crystal & symmetry & functional & remark & result \\
\hline
cubic LuRh & Pm-3m, no. 221 & r2SCAN & - & absorption of a small sphere in water (400 to 700 nm) 27 μm²/μm³; absorption of a small sphere in water (700 to 1350 nm) 5.6 μm²/μm³ \\
tetragonal Rb2CuCl7 & I4/mmm, no. 139 & r2SCAN+rVV10 & - & nearest neighbours (Cu–Cl) 2.18 Å; nearest neighbours (Cl–Cl) 2.28 Å; nearest neighbours (Rb–Cl) 3.64 Å \\
orthorhombic Mn5Fe3 & Cmmm, no. 65 & r2SCAN & - & log moment slope with log volume 0.76; hydrostatic bulk modulus 119 GPa \\
tetragonal Ru3Si & P4/mmm, no. 123 & r2SCAN & - & interband ε2 (3 eV) 32; interband ε2 (5 eV) 7.9 \\
orthorhombic CmBr3 & Cmcm, no. 63 & r2SCAN+rVV10 & - & electron mass (along a) 5.6 m_e; electron mass (along b) 11 m_e; electron mass (along c) 34 m_e \\
monoclinic Ca2Cd3O5 & C2/m, no. 12 & r2SCAN & - & electron density of states mass 0.27 m_e; effective density of conduction states at 300 K 3.5e+18 per cm³; distance to the next conduction band 2.21 eV; hole mass 1.8 m_e; hole density of states mass 6.5 m_e; effective density of valence states at 300 K 4.1e+20 per cm³ \\
Y5Ge3C & P63/mcm & r2SCAN & - & reflectance (450 nm) 41 %; reflectance (550 nm) 45 %; reflectance (633 nm) 41 %; reflectance (650 nm) 40 % \\
Mg3ZnIn12 & P4/mmm & r2SCAN & - & interband ε2 (3 eV) 4.0; interband ε2 (5 eV) 0.88 \\
monoclinic Sr2Pd6P & C2/m, no. 12 & r2SCAN & - & shear modulus 29.2 GPa; Young's modulus 80.0 GPa; Poisson ratio 0.37; density 8.42 g/cm³; hydrostatic bulk modulus 103 GPa; universal anisotropy index 0.63 \\
orthorhombic PtZnAl & Cmcm, no. 63 & r2SCAN & - & interband ε2 (3 eV) 13; interband ε2 (5 eV) 7.3 \\
trigonal Hf10Ga6N & P-31m, no. 162 & r2SCAN & - & interband ε2 (0.5 eV) 39; interband ε2 (0.75 eV) 38; interband ε2 (1 eV) 32; interband ε2 (1.25 eV) 23; interband ε2 (1.5 eV) 20; interband ε2 (2 eV) 17 \\
trigonal CsNpVI6 & P312, no. 149 & r2SCAN+U+rVV10 & - & hole mass (in the ab plane) 4.0 m_e \\
BaZnGeSe4 & Ama2 & r2SCAN+rVV10 & - & bulk over shear modulus 1.83; longitudinal sound speed 3.34 km/s; transverse sound speed 1.88 km/s; mean sound speed 2.09 km/s; Debye temperature 203 K; minimum lattice thermal conductivity 0.42 W/(m K) \\
orthorhombic LiTlSm2S4 & Cmcm, no. 63 & r2SCAN+rVV10 & 4f levels left out & calculated band gap 1.73 eV \\
cubic zirconium oxide sulfide & - & HSE06 & - & calculated band gap 3.54 eV \\
monoclinic Ba2Ti3S8 & C2/m, no. 12 & r2SCAN+rVV10 & - & energy of formation -1.77 eV/atom \\